Relaxed structures from a DFT study of W on Hf's site near the interface of amorphous HfO2 on monolayer WS2

They can include metastable forms and reference structures, such as a clean host or a free molecule. Learned potentials proposed many of the starting structures, and made any amorphous part.

A periodic cell (H8Hf45O96S32W17, charge -1, net moment 1 μB), relaxed in r2SCAN+rVV10:
198
Lattice="12.6808 0 0 0 10.9819 0 0 0 19.6542" pbc="T T T"
S 9.695 4.185 1.339
S 0.198 9.747 1.438
S 9.659 9.759 1.45
S 1.76 1.507 1.505
S 8.018 1.536 1.52
S 11.251 1.517 1.483
S 0.162 4.229 1.501
S 1.748 6.979 1.51
S 8.067 6.978 1.514
S 11.203 6.95 1.483
S 3.342 9.743 1.521
S 6.477 9.741 1.512
S 4.888 1.505 1.552
S 6.481 4.232 1.553
S 3.339 4.255 1.56
S 4.899 7.009 1.59
W 0.166 0.576 3.039
W 9.648 0.589 3.012
W 9.62 5.885 3.037
W 0.144 6.067 3.045
W 8.081 8.854 3.049
W 11.273 8.859 2.989
W 6.452 0.549 3.1
W 3.31 0.582 3.1
W 1.746 3.321 3.093
W 4.888 3.313 3.127
W 8.199 3.424 3.069
W 11.178 3.363 3.057
W 3.311 6.076 3.12
W 6.497 6.073 3.111
W 1.741 8.816 3.054
W 4.922 8.838 3.115
S 11.179 6.978 4.531
S 9.699 9.735 4.547
S 1.706 1.489 4.646
S 8.091 1.535 4.611
S 11.211 1.489 4.578
S 0.129 4.252 4.623
S 1.699 6.997 4.639
S 8.118 6.999 4.62
S 0.16 9.733 4.584
S 4.891 1.484 4.675
S 6.519 4.231 4.667
S 3.309 4.251 4.694
S 4.915 6.994 4.679
S 3.303 9.725 4.656
S 6.518 9.724 4.688
S 9.692 4.212 4.778
H 11.539 8.168 6.545
H 8.616 9.949 6.646
H 8.767 3.444 7.078
O 12.261 8.023 7.172
O 11.649 10.706 7.208
Hf 10.351 1.12 7.344
H 6.117 5.547 7.31
O 8.831 10.608 7.314
O 11.594 2.583 7.365
O 2.136 2.828 7.579
O 6.645 6.317 7.564
O 1.907 10.71 7.553
O 3.582 6.424 7.668
O 5.137 3.847 7.816
O 8.686 2.901 7.888
O 1.233 5.097 8.03
O 4.917 1.084 8.121
Hf 0.361 9.773 8.183
Hf 3.3 4.391 8.322
O 4.043 9.301 8.303
Hf 12.544 6.404 8.408
Hf 2.873 1.161 8.532
O 11.264 4.897 8.54
Hf 6.513 2.683 8.636
Hf 0.276 3.244 8.573
O 7.27 8.925 8.587
Hf 5.75 10.286 8.717
W 3.405 7.651 8.937
O 1.373 7.894 8.917
O 7.275 0.732 9.187
O 10.169 0.715 9.299
O 9.122 6.347 9.344
Hf 7.136 6.899 9.335
O 0.788 1.412 9.367
O 10.474 8.743 9.43
Hf 8.932 9.946 9.355
Hf 9.553 4.355 9.624
O 7.355 4.476 9.578
O 5.19 7.565 9.742
O 3.26 2.975 9.817
O 3.378 5.561 10.136
O 0.309 9.858 10.213
O 2.941 0.203 10.336
O 11.108 3.126 10.448
O 12.27 6.638 10.39
O 5.872 2.554 10.498
O 0.806 3.927 10.455
O 5.581 10.526 10.668
O 8.499 2.688 10.919
Hf 10.123 7.364 10.925
O 2.982 8.1 10.882
O 8.297 8.422 10.864
Hf 1.012 0.598 11.2
Hf 10.189 1.521 11.206
Hf 0.796 8.151 11.207
O 8.716 10.878 11.242
Hf 6.955 1.011 11.341
O 10.234 5.321 11.335
O 6.563 6.169 11.293
Hf 2.649 3.925 11.502
Hf 4.584 6.604 11.539
Hf 6.771 4.122 11.589
Hf 12.159 4.721 11.772
Hf 3.857 10.052 11.762
O 1.401 5.501 12.132
O 11.536 8.283 12.114
O 11.876 0.742 12.162
O 4.762 4.489 12.216
O 1.78 2.155 12.268
O 5.126 8.495 12.433
O 1.828 10.087 12.389
Hf 8.122 9.245 12.754
O 6.717 2.385 12.977
O 9.198 7.356 13.003
O 4.339 0.413 13.06
O 8.138 4.613 13.052
O 1.315 7.853 13.093
O 6.954 10.824 13.088
O 9.651 1.675 13.209
O 12.208 3.524 13.381
O 3.635 6.57 13.404
O 9.806 9.819 13.506
O 2.7 3.996 13.699
O 12.016 6.109 13.683
Hf 11.016 0.375 14.124
Hf 1.668 6.068 14.097
Hf 10.931 7.937 14.076
Hf 1.244 2.551 14.225
O 5.907 6.017 14.226
Hf 8.412 2.95 14.293
Hf 5.731 0.819 14.406
Hf 7.957 6.245 14.399
Hf 4.997 7.894 14.379
O 7.144 8.306 14.418
Hf 1.458 9.419 14.413
Hf 4.51 4.538 14.529
O 12.11 9.612 14.525
O 1.625 0.489 14.689
O 3.394 9.044 14.893
O 4.669 2.475 15.09
Hf 11.428 4.734 15.23
O 9.88 6.134 15.18
O 12.329 1.706 15.363
O 0.803 4.508 15.36
O 1.158 7.527 15.444
O 7.38 1.701 15.495
O 10.059 3.21 15.454
O 7.657 4.482 15.489
O 3.201 5.663 15.641
O 5.593 10.156 15.565
O 10.055 0.509 15.812
O 9.87 8.662 15.874
O 2.156 2.552 16.145
O 5.114 7.745 16.417
O 11.864 6.443 16.53
O 7.744 6.883 16.48
O 5.17 4.457 16.598
Hf 6.961 8.825 16.67
O 1.509 9.624 16.709
Hf 1.171 0.667 16.75
Hf 3.747 9.44 16.903
Hf 11.106 2.023 17.075
Hf 4.13 2.422 17.08
Hf 10.048 7.072 17.143
O 7.968 10.469 17.097
O 11.703 4.004 17.186
O 3.242 0.483 17.287
Hf 1.107 3.939 17.348
Hf 7.109 5.016 17.345
Hf 0.688 7.674 17.341
O 11.949 0.073 17.412
Hf 10.14 10.137 17.383
Hf 7.638 1.488 17.478
Hf 3.673 5.915 17.554
O 5.697 1.505 17.867
O 1.493 5.862 17.943
O 2.924 7.851 17.854
O 0.438 2.149 18.034
O 11.469 8.435 17.963
O 7.76 3.364 18.072
O 3.137 3.917 18.092
O 5.515 9.462 18.144
O 9.627 1.178 18.198
O 9.039 5.617 18.229
O 8.792 8.483 18.26
O 5.579 5.963 18.533
H 5.684 10.321 18.559
H 9.42 4.919 18.787
H 8.662 8.266 19.194
H 5.698 6.492 19.337

A periodic cell (H8Hf45O96S32W17, net moment 2 μB), relaxed in r2SCAN+rVV10:
198
Lattice="12.6808 0 0 0 10.9819 0 0 0 19.6542" pbc="T T T"
S 0.168 9.73 1.427
S 1.717 1.496 1.509
S 4.855 1.509 1.544
S 7.994 1.495 1.487
S 11.217 1.496 1.467
S 0.135 4.223 1.488
S 6.429 4.238 1.533
S 9.625 4.2 1.46
S 1.713 6.978 1.505
S 8 6.975 1.497
S 11.196 6.957 1.463
S 3.309 9.745 1.516
S 6.441 9.741 1.519
S 9.625 9.728 1.454
S 3.3 4.247 1.55
S 4.844 7.011 1.581
W 0.11 0.546 3.033
W 9.613 0.575 3.006
W 11.205 3.322 3.045
W 9.588 6.015 3.026
W 0.113 6.057 3.04
W 8.031 8.813 3.045
W 11.261 8.835 2.989
W 3.279 0.578 3.095
W 6.44 0.565 3.09
W 1.707 3.327 3.086
W 4.865 3.33 3.117
W 8.052 3.334 3.056
W 3.266 6.063 3.111
W 6.447 6.069 3.099
W 1.709 8.815 3.05
W 4.879 8.838 3.108
S 11.175 6.98 4.544
S 9.662 9.707 4.539
S 1.663 1.481 4.631
S 8.061 1.497 4.615
S 11.177 1.473 4.576
S 0.099 4.241 4.62
S 9.635 4.226 4.631
S 1.666 6.992 4.634
S 8.057 6.99 4.618
S 0.133 9.719 4.59
S 4.862 1.492 4.666
S 3.273 4.242 4.684
S 6.474 4.236 4.658
S 4.865 6.992 4.67
S 3.271 9.727 4.653
S 6.481 9.728 4.665
H 11.435 8.255 6.689
H 8.66 9.953 6.651
H 8.764 3.447 7.088
O 12.235 8.038 7.184
O 11.667 10.7 7.199
O 11.607 2.593 7.332
O 8.85 10.624 7.315
Hf 10.377 1.114 7.393
H 6.111 5.532 7.356
O 1.926 10.716 7.538
O 2.145 2.829 7.577
O 6.656 6.308 7.556
O 3.596 6.419 7.661
O 5.144 3.843 7.808
O 8.696 2.882 7.878
O 1.238 5.098 8.021
O 4.933 1.077 8.121
Hf 0.388 9.782 8.192
Hf 3.307 4.391 8.328
O 4.056 9.296 8.275
Hf 12.55 6.408 8.409
Hf 2.886 1.163 8.533
O 11.268 4.899 8.534
Hf 6.516 2.674 8.643
Hf 0.281 3.244 8.569
O 7.284 8.925 8.578
Hf 5.756 10.276 8.732
W 3.418 7.653 8.926
O 1.389 7.904 8.886
O 7.288 0.726 9.193
O 10.2 0.702 9.325
O 9.128 6.348 9.348
Hf 7.145 6.899 9.334
O 0.791 1.403 9.356
O 10.475 8.742 9.43
Hf 8.934 9.945 9.369
Hf 9.562 4.357 9.638
O 7.366 4.47 9.573
O 5.202 7.58 9.738
O 3.273 2.968 9.816
O 3.392 5.558 10.133
O 0.321 9.854 10.217
O 2.95 0.197 10.331
O 11.123 3.123 10.441
O 0.821 3.924 10.448
O 12.287 6.64 10.386
O 5.881 2.551 10.502
O 5.592 10.524 10.677
O 8.513 2.692 10.925
Hf 10.132 7.367 10.928
O 2.989 8.098 10.87
O 8.302 8.426 10.867
Hf 1.022 0.599 11.198
Hf 10.202 1.527 11.224
Hf 0.81 8.148 11.211
Hf 6.965 1.01 11.349
O 10.25 5.322 11.336
O 6.568 6.168 11.284
O 8.729 10.882 11.252
Hf 2.665 3.922 11.503
Hf 4.59 6.608 11.535
Hf 6.779 4.124 11.589
Hf 12.178 4.72 11.772
Hf 3.865 10.055 11.77
O 1.416 5.5 12.129
O 11.549 8.28 12.114
O 11.891 0.743 12.17
O 4.773 4.489 12.217
O 1.794 2.153 12.266
O 5.128 8.495 12.435
O 1.838 10.089 12.391
Hf 8.136 9.248 12.759
O 6.73 2.388 12.979
O 9.209 7.357 13.003
O 4.351 0.423 13.059
O 8.146 4.618 13.052
O 1.331 7.853 13.094
O 6.965 10.825 13.094
O 9.666 1.676 13.219
O 12.222 3.522 13.378
O 3.649 6.567 13.405
O 9.821 9.818 13.51
O 2.712 3.994 13.699
O 12.031 6.108 13.683
Hf 11.034 0.37 14.129
Hf 1.68 6.066 14.096
Hf 10.945 7.936 14.075
Hf 1.259 2.548 14.224
O 5.92 6.015 14.233
Hf 8.426 2.955 14.291
Hf 5.741 0.823 14.408
Hf 7.97 6.248 14.402
Hf 5.007 7.889 14.38
O 7.154 8.308 14.421
Hf 1.473 9.419 14.415
Hf 4.523 4.537 14.528
O 12.124 9.608 14.532
O 1.64 0.489 14.694
O 3.409 9.047 14.894
O 4.683 2.479 15.097
Hf 11.442 4.736 15.229
O 9.893 6.137 15.18
O 12.344 1.706 15.365
O 0.815 4.506 15.361
O 1.178 7.525 15.445
O 7.393 1.708 15.494
O 10.073 3.213 15.458
O 7.677 4.485 15.495
O 3.213 5.66 15.642
O 5.608 10.164 15.57
O 10.066 0.512 15.816
O 9.881 8.666 15.878
O 2.172 2.552 16.147
O 5.128 7.749 16.423
O 11.877 6.447 16.527
O 7.758 6.888 16.488
O 5.186 4.46 16.608
Hf 6.973 8.837 16.663
O 1.524 9.624 16.713
Hf 1.187 0.667 16.754
Hf 3.76 9.44 16.904
Hf 11.123 2.026 17.07
Hf 4.144 2.421 17.085
Hf 10.062 7.073 17.142
O 7.98 10.478 17.114
O 11.714 4.009 17.194
O 3.256 0.485 17.297
Hf 1.122 3.94 17.344
Hf 7.117 5.022 17.341
Hf 0.702 7.675 17.338
O 11.963 0.075 17.418
Hf 10.155 10.14 17.378
Hf 7.658 1.501 17.471
Hf 3.686 5.917 17.552
O 5.717 1.506 17.877
O 1.506 5.863 17.949
O 2.939 7.853 17.864
O 0.453 2.154 18.038
O 11.484 8.433 17.971
O 7.77 3.377 18.097
O 3.151 3.918 18.099
O 5.529 9.483 18.146
O 9.642 1.195 18.205
O 9.057 5.622 18.248
O 8.812 8.486 18.261
O 5.591 5.971 18.542
H 5.694 10.375 18.496
H 9.44 4.87 18.72
H 8.694 8.296 19.2
H 5.725 6.576 19.286

A periodic cell (H8Hf45O96S32W17, charge +1, net moment 1 μB), relaxed in r2SCAN+rVV10:
198
Lattice="12.6808 0 0 0 10.9819 0 0 0 19.6542" pbc="T T T"
S 7.636 1.35 1.439
S 1.354 1.326 1.53
S 4.499 1.331 1.541
S 2.923 4.065 1.547
S 6.083 4.074 1.513
S 9.281 4.054 1.509
S 12.452 4.051 1.516
S 1.359 6.811 1.504
S 4.499 6.841 1.547
S 7.676 6.825 1.493
S 10.862 6.796 1.472
S 2.953 9.578 1.524
S 6.095 9.584 1.54
S 9.291 9.591 1.517
S 12.483 9.569 1.486
S 10.856 1.306 1.555
W 9.264 5.903 3.049
W 10.915 8.622 3.032
W 2.917 0.415 3.107
W 6.12 0.441 3.092
W 12.48 0.378 3.088
W 9.15 0.468 3.064
W 1.344 3.149 3.11
W 7.674 3.143 3.062
W 4.513 3.163 3.099
W 10.858 3.162 3.089
W 2.93 5.902 3.093
W 6.103 5.909 3.075
W 12.443 5.897 3.059
W 1.363 8.64 3.066
W 7.683 8.648 3.063
W 4.52 8.664 3.105
S 10.808 1.297 4.624
S 6.114 4.084 4.638
S 9.262 4.081 4.633
S 12.436 4.09 4.644
S 1.342 6.814 4.639
S 7.697 6.826 4.625
S 10.847 6.811 4.603
S 12.467 9.526 4.614
S 9.3 9.551 4.565
S 1.334 1.317 4.679
S 4.514 1.331 4.665
S 7.652 1.371 4.7
S 2.938 4.084 4.667
S 4.526 6.817 4.653
S 2.928 9.553 4.661
S 6.122 9.572 4.662
H 8.907 9.998 6.653
H 11.417 7.426 6.787
H 8.941 3.398 7.105
O 11.895 10.723 7.242
O 11.869 2.57 7.26
Hf 10.569 1.148 7.423
H 6.152 5.445 7.449
O 12.168 7.559 7.386
O 9.096 10.639 7.355
O 2.519 2.512 7.47
O 6.488 6.343 7.624
O 3.344 7.206 7.643
O 1.581 4.881 7.706
O 5.343 3.87 7.821
O 8.89 2.845 7.909
O 4.155 9.954 7.924
O 1.883 9.916 8.128
O 5.154 1.175 8.31
Hf 0.702 3.004 8.357
Hf 3.5 4.265 8.37
O 11.204 4.934 8.442
Hf 12.525 9.362 8.43
Hf 3.102 0.854 8.506
Hf 0.173 5.974 8.627
O 7.458 8.955 8.567
Hf 6.677 2.634 8.671
W 3.133 8.514 8.726
Hf 5.923 10.256 8.889
O 1.273 7.741 9.115
O 7.479 0.667 9.238
O 1.056 1.301 9.314
Hf 7.234 6.982 9.269
O 10.393 0.724 9.373
O 9.155 6.425 9.366
O 10.689 8.844 9.418
Hf 9.049 10.033 9.413
O 5.044 8.22 9.503
Hf 9.653 4.378 9.626
O 7.5 4.484 9.572
O 3.279 2.919 9.804
O 0.731 4.276 9.985
O 3.615 5.458 10.096
O 3.138 0.184 10.39
O 0.326 9.865 10.36
O 6.025 2.573 10.528
O 12.248 6.598 10.519
O 11.208 3.171 10.55
O 2.955 8.329 10.703
O 5.758 10.622 10.816
O 8.612 2.683 10.936
O 8.442 8.5 10.867
O 6.395 6.276 11.038
Hf 10.207 7.342 10.978
Hf 1.146 0.596 11.217
Hf 4.497 6.953 11.223
Hf 10.328 1.559 11.284
Hf 0.769 8.125 11.254
O 8.871 10.919 11.312
Hf 7.13 1.089 11.447
O 10.276 5.33 11.359
Hf 2.969 3.965 11.556
Hf 6.844 4.198 11.578
Hf 12.242 4.682 11.693
Hf 4.036 10.242 11.968
O 1.514 5.367 12.064
O 11.574 8.345 12.15
O 12.035 0.793 12.217
O 1.784 2.321 12.155
O 4.908 4.244 12.304
O 5.155 8.58 12.437
O 2.007 10.224 12.467
Hf 8.251 9.294 12.784
O 6.895 2.457 13.03
O 8.215 4.703 13.021
O 9.287 7.39 13.005
O 1.505 7.894 13.041
O 4.521 0.7 13.106
O 3.725 6.541 13.058
O 7.105 10.875 13.177
O 9.785 1.711 13.26
O 12.29 3.584 13.402
O 12.161 6.17 13.628
O 9.919 9.849 13.568
O 2.838 4.003 13.741
Hf 1.81 6.088 14.016
O 6.028 5.958 14.142
Hf 11.038 7.955 14.131
Hf 11.151 0.393 14.158
Hf 1.328 2.609 14.201
Hf 8.551 3.042 14.307
Hf 4.998 7.721 14.311
Hf 8.051 6.305 14.41
O 7.16 8.323 14.372
Hf 1.596 9.472 14.414
Hf 5.936 0.913 14.501
Hf 4.686 4.462 14.497
O 12.239 9.614 14.553
O 1.719 0.563 14.681
O 3.577 9.148 14.787
O 4.813 2.505 15.185
Hf 11.568 4.806 15.18
O 9.982 6.17 15.158
O 0.958 4.594 15.335
O 12.44 1.776 15.376
O 3.503 5.92 15.431
O 1.383 7.564 15.383
O 10.196 3.287 15.465
O 7.778 4.545 15.503
O 7.545 1.809 15.56
O 5.712 10.337 15.699
O 10.178 0.567 15.829
O 9.927 8.713 15.887
O 2.257 2.613 16.142
O 5.239 7.824 16.332
O 11.982 6.626 16.355
O 7.849 6.945 16.473
O 5.288 4.547 16.596
Hf 7.078 8.9 16.618
O 1.648 9.695 16.637
Hf 1.274 0.743 16.747
Hf 3.911 9.541 16.839
Hf 11.218 2.119 17.071
Hf 4.229 2.473 17.141
Hf 10.17 7.127 17.144
O 8.08 10.542 17.139
O 11.827 4.137 17.164
O 3.341 0.55 17.315
Hf 1.226 4.015 17.324
Hf 7.21 5.092 17.349
Hf 0.827 7.766 17.259
O 12.069 0.14 17.419
Hf 3.818 6.036 17.448
Hf 10.249 10.206 17.382
Hf 7.743 1.562 17.556
O 1.626 5.965 17.826
O 3.074 7.949 17.788
O 5.797 1.604 17.945
O 0.528 2.244 18.029
O 3.252 4.05 18.044
O 11.596 8.473 17.953
O 7.857 3.453 18.122
O 5.651 9.411 18.148
O 9.749 1.274 18.21
O 9.156 5.68 18.242
O 8.932 8.531 18.248
O 5.677 6.11 18.503
H 5.844 10.221 18.642
H 9.515 4.931 18.735
H 5.832 6.804 19.156
H 8.831 8.444 19.205

A periodic cell (H8Hf45O96S32W17), relaxed in r2SCAN+rVV10:
198
Lattice="12.6808 0 0 0 10.9819 0 0 0 19.6542" pbc="T T T"
S 7.697 1.441 1.417
S 1.399 1.426 1.523
S 4.548 1.418 1.544
S 10.897 1.404 1.548
S 9.324 4.139 1.506
S 12.497 4.143 1.518
S 2.969 4.16 1.549
S 6.127 4.157 1.515
S 1.399 6.906 1.5
S 4.547 6.933 1.545
S 7.715 6.913 1.482
S 10.905 6.892 1.465
S 2.991 9.67 1.518
S 6.134 9.683 1.532
S 9.326 9.681 1.496
S 12.521 9.669 1.479
W 9.306 5.997 3.038
W 10.942 8.728 3.02
W 2.948 0.504 3.103
W 6.201 0.544 3.086
W 9.2 0.548 3.056
W 12.522 0.483 3.084
W 1.389 3.241 3.111
W 7.721 3.218 3.06
W 4.556 3.252 3.101
W 10.899 3.253 3.089
W 2.974 6 3.092
W 6.152 5.998 3.073
W 12.483 5.993 3.055
W 1.401 8.736 3.061
W 7.723 8.739 3.051
W 4.557 8.759 3.095
S 10.843 1.387 4.623
S 6.161 4.169 4.638
S 9.303 4.171 4.633
S 12.478 4.185 4.643
S 1.381 6.913 4.638
S 4.575 6.914 4.649
S 7.743 6.921 4.618
S 10.882 6.91 4.586
S 9.335 9.638 4.561
S 12.501 9.62 4.606
S 1.378 1.41 4.684
S 4.566 1.413 4.657
S 7.721 1.462 4.712
S 2.984 4.181 4.668
S 2.971 9.647 4.653
S 6.165 9.667 4.654
H 8.854 10.064 6.673
H 11.279 7.271 6.837
O 11.914 2.555 7.234
H 8.941 3.413 7.15
O 11.821 10.711 7.236
H 6.247 5.438 7.417
O 12.041 7.435 7.413
O 9.072 10.705 7.362
Hf 10.554 1.189 7.457
O 2.638 2.643 7.456
O 6.643 6.312 7.574
O 1.674 9.255 7.56
O 1.518 4.921 7.699
O 3.533 6.852 7.823
O 8.876 2.824 7.926
O 5.325 3.9 7.885
O 5.279 1.146 8.21
Hf 0.784 2.998 8.276
Hf 3.515 4.541 8.343
Hf 12.449 9.283 8.322
O 3.911 10.017 8.344
O 11.066 4.883 8.443
O 7.515 8.951 8.505
W 2.915 8.328 8.582
Hf 3.327 1.19 8.703
Hf 6.701 2.644 8.675
Hf 0.049 5.891 8.684
Hf 5.889 10.152 8.9
O 1.139 1.279 9.214
O 1.226 7.538 9.245
O 7.46 0.611 9.299
Hf 7.189 6.994 9.288
O 10.383 0.731 9.395
O 10.662 8.812 9.43
Hf 9.033 10.028 9.418
O 9.139 6.412 9.456
O 7.477 4.452 9.59
O 5.373 8.112 9.589
Hf 9.603 4.372 9.698
O 3.323 3.033 9.781
O 0.638 4.217 9.942
O 3.613 5.478 10.204
O 0.412 9.861 10.182
O 5.996 2.532 10.518
O 3.118 0.438 10.558
O 11.154 3.154 10.62
O 12.185 6.559 10.589
O 3.023 8.441 10.59
O 5.668 10.618 10.803
O 8.402 8.498 10.884
O 8.564 2.652 10.964
Hf 10.18 7.316 11.005
O 6.393 6.183 11.11
Hf 1.106 0.614 11.15
Hf 4.548 7.041 11.176
Hf 0.754 8.16 11.245
Hf 10.29 1.533 11.316
O 8.86 10.894 11.343
Hf 7.095 1.035 11.435
O 10.241 5.302 11.432
Hf 2.998 3.973 11.599
Hf 6.824 4.148 11.604
Hf 12.209 4.645 11.714
Hf 3.953 10.241 11.961
O 1.719 2.343 12.132
O 1.484 5.292 12.078
O 12.005 0.746 12.207
O 11.585 8.376 12.156
O 4.917 4.109 12.386
O 1.881 10.168 12.404
O 5.109 8.593 12.474
Hf 8.233 9.265 12.797
O 3.739 6.473 13.03
O 9.277 7.367 13.019
O 1.546 7.848 13.005
O 6.887 2.381 13.054
O 8.189 4.651 13.057
O 4.438 0.633 13.184
O 7.042 10.814 13.161
O 9.774 1.683 13.296
O 12.244 3.557 13.438
O 12.144 6.156 13.639
O 9.9 9.822 13.591
O 2.819 3.969 13.77
Hf 1.807 6.056 14.002
Hf 11.025 7.931 14.138
Hf 11.141 0.359 14.166
Hf 1.298 2.583 14.188
O 6.015 5.919 14.18
Hf 8.526 2.996 14.337
Hf 4.96 7.669 14.304
Hf 8.031 6.268 14.422
O 7.139 8.282 14.378
Hf 1.572 9.435 14.391
Hf 5.91 0.873 14.499
Hf 4.674 4.423 14.514
O 12.223 9.579 14.575
O 1.689 0.526 14.656
O 3.544 9.109 14.793
O 4.807 2.471 15.208
Hf 11.548 4.777 15.188
O 9.963 6.14 15.17
O 0.939 4.569 15.338
O 12.422 1.739 15.382
O 3.487 5.908 15.429
O 1.344 7.534 15.361
O 10.175 3.255 15.492
O 7.764 4.51 15.53
O 7.521 1.764 15.591
O 5.693 10.305 15.717
O 10.164 0.529 15.839
O 9.91 8.68 15.9
O 2.236 2.574 16.136
O 5.21 7.79 16.329
O 11.964 6.587 16.37
O 7.828 6.915 16.487
O 5.266 4.519 16.616
Hf 7.049 8.867 16.616
O 1.628 9.663 16.625
Hf 1.252 0.709 16.733
Hf 3.888 9.507 16.833
Hf 11.199 2.086 17.077
Hf 4.207 2.433 17.151
O 11.812 4.104 17.173
Hf 10.154 7.095 17.152
Hf 0.81 7.736 17.248
O 8.057 10.501 17.162
O 3.317 0.514 17.313
Hf 1.21 3.98 17.319
O 12.054 0.106 17.427
Hf 7.188 5.061 17.366
Hf 3.797 6.009 17.446
Hf 10.232 10.173 17.395
Hf 7.716 1.524 17.587
O 1.611 5.934 17.82
O 3.047 7.92 17.788
O 5.77 1.576 17.971
O 0.513 2.208 18.025
O 3.228 4.015 18.043
O 11.59 8.445 17.954
O 7.836 3.42 18.135
O 9.733 1.238 18.219
O 5.626 9.346 18.157
O 9.139 5.651 18.253
O 8.934 8.496 18.27
O 5.65 6.092 18.511
H 9.497 4.902 18.747
H 5.827 10.128 18.69
H 5.797 6.811 19.14
H 8.823 8.371 19.22

A periodic cell (H8Hf45O96S32W17, charge +1, net moment 1 μB), relaxed in r2SCAN+rVV10:
198
Lattice="12.6808 0 0 0 10.9819 0 0 0 19.6542" pbc="T T T"
S 1.381 1.453 1.529
S 4.527 1.46 1.525
S 7.693 1.454 1.486
S 10.902 1.456 1.515
S 2.953 4.194 1.541
S 6.111 4.194 1.506
S 9.308 4.176 1.5
S 12.487 4.181 1.507
S 1.385 6.941 1.495
S 7.696 6.937 1.48
S 10.891 6.924 1.462
S 4.524 6.958 1.534
S 2.973 9.705 1.508
S 6.115 9.705 1.523
S 9.304 9.708 1.482
S 12.496 9.703 1.473
W 9.287 0.542 3.043
W 9.293 6.026 3.033
W 7.71 8.768 3.043
W 10.905 8.765 3.013
W 2.957 0.538 3.096
W 6.122 0.545 3.08
W 12.477 0.524 3.079
W 1.374 3.279 3.103
W 4.543 3.285 3.094
W 7.709 3.283 3.054
W 10.891 3.286 3.077
W 2.954 6.032 3.087
W 6.126 6.03 3.067
W 12.476 6.026 3.05
W 1.385 8.771 3.054
W 4.542 8.782 3.087
S 10.852 1.435 4.619
S 7.713 1.459 4.626
S 6.142 4.206 4.635
S 9.293 4.209 4.621
S 12.464 4.22 4.639
S 1.364 6.95 4.634
S 4.551 6.944 4.646
S 7.723 6.947 4.609
S 10.87 6.943 4.579
S 2.954 9.681 4.647
S 6.144 9.688 4.643
S 9.315 9.662 4.561
S 12.475 9.653 4.597
S 1.361 1.437 4.662
S 4.543 1.454 4.66
S 2.966 4.211 4.663
H 8.842 10.087 6.701
H 11.099 7.255 7.086
O 11.939 2.535 7.209
H 8.962 3.434 7.174
O 11.783 10.68 7.212
O 2.639 2.606 7.431
H 6.259 5.439 7.447
O 11.987 7.42 7.426
O 9.047 10.762 7.357
Hf 10.571 1.185 7.515
O 1.659 9.289 7.542
O 6.673 6.311 7.566
O 1.528 4.907 7.692
O 3.561 6.818 7.818
O 8.877 2.8 7.909
O 5.336 3.899 7.875
O 5.284 1.147 8.21
Hf 0.802 2.98 8.272
Hf 3.525 4.534 8.349
Hf 12.462 9.275 8.32
O 3.928 10.014 8.327
O 11.062 4.869 8.436
W 2.909 8.299 8.549
O 7.535 8.953 8.489
Hf 3.326 1.153 8.689
Hf 6.702 2.637 8.688
Hf 0.054 5.872 8.69
Hf 5.892 10.138 8.908
O 1.131 1.261 9.209
O 1.205 7.544 9.216
O 7.466 0.612 9.311
Hf 7.205 6.992 9.295
O 10.413 0.713 9.425
O 10.655 8.806 9.43
Hf 9.034 10.024 9.43
O 9.156 6.408 9.457
O 7.491 4.444 9.589
O 5.42 8.116 9.614
Hf 9.611 4.369 9.715
O 3.306 3.019 9.765
O 0.632 4.209 9.932
O 3.627 5.46 10.206
O 0.402 9.854 10.186
O 5.996 2.532 10.526
O 3.114 0.429 10.553
O 11.159 3.144 10.629
O 12.198 6.549 10.592
O 3.029 8.425 10.577
O 5.667 10.622 10.807
O 8.404 8.493 10.883
O 8.571 2.647 10.976
Hf 10.192 7.314 11.007
O 6.398 6.17 11.111
Hf 1.105 0.603 11.15
Hf 4.551 7.04 11.169
Hf 0.772 8.154 11.236
Hf 10.296 1.53 11.343
Hf 7.098 1.03 11.439
O 10.25 5.299 11.438
O 8.866 10.888 11.351
Hf 3.01 3.952 11.598
Hf 6.829 4.146 11.608
Hf 12.219 4.635 11.72
Hf 3.952 10.227 11.951
O 1.722 2.33 12.132
O 1.496 5.269 12.075
O 12.011 0.738 12.227
O 11.598 8.365 12.16
O 4.924 4.095 12.394
O 1.88 10.151 12.399
O 5.11 8.584 12.476
Hf 8.24 9.258 12.799
O 3.75 6.458 13.03
O 9.283 7.361 13.02
O 1.554 7.831 13.002
O 6.89 2.373 13.06
O 8.197 4.644 13.062
O 4.429 0.618 13.185
O 7.044 10.803 13.16
O 9.779 1.67 13.315
O 12.248 3.541 13.443
O 12.153 6.138 13.638
O 9.906 9.811 13.598
O 2.826 3.951 13.773
Hf 1.816 6.039 13.997
Hf 11.035 7.916 14.133
Hf 11.15 0.342 14.179
Hf 1.305 2.566 14.188
O 6.022 5.906 14.191
Hf 8.533 2.99 14.336
Hf 4.962 7.655 14.3
Hf 8.037 6.26 14.425
O 7.146 8.275 14.381
Hf 1.578 9.419 14.387
Hf 5.905 0.863 14.487
Hf 4.681 4.408 14.514
O 12.229 9.563 14.589
O 1.693 0.509 14.66
O 3.548 9.094 14.797
O 4.816 2.46 15.218
Hf 11.556 4.761 15.189
O 9.971 6.129 15.169
O 0.946 4.551 15.34
O 12.43 1.724 15.394
O 3.493 5.889 15.432
O 1.356 7.517 15.359
O 10.178 3.243 15.505
O 7.775 4.501 15.54
O 7.525 1.753 15.581
O 5.7 10.3 15.718
O 10.167 0.518 15.855
O 9.914 8.674 15.91
O 2.248 2.555 16.142
O 5.218 7.781 16.33
O 11.974 6.571 16.368
O 7.832 6.909 16.493
O 5.273 4.504 16.633
Hf 7.054 8.863 16.594
O 1.636 9.646 16.63
Hf 1.259 0.692 16.737
Hf 3.891 9.489 16.83
Hf 11.207 2.074 17.084
Hf 10.164 7.08 17.145
Hf 4.217 2.411 17.158
O 11.821 4.09 17.181
Hf 0.82 7.718 17.242
O 8.062 10.485 17.193
O 3.325 0.498 17.327
Hf 1.22 3.963 17.317
O 12.058 0.095 17.446
Hf 7.188 5.053 17.366
Hf 3.802 5.989 17.443
Hf 10.242 10.155 17.401
Hf 7.73 1.519 17.559
O 1.62 5.915 17.829
O 3.058 7.903 17.798
O 5.788 1.548 17.986
O 0.525 2.194 18.039
O 11.606 8.426 17.962
O 3.238 3.992 18.057
O 9.733 1.24 18.238
O 7.82 3.413 18.163
O 5.637 9.345 18.159
O 9.15 5.638 18.259
O 8.959 8.475 18.288
O 5.654 6.115 18.522
H 5.841 10.18 18.605
H 9.518 4.851 18.678
H 5.808 6.943 18.997
H 8.831 8.281 19.222
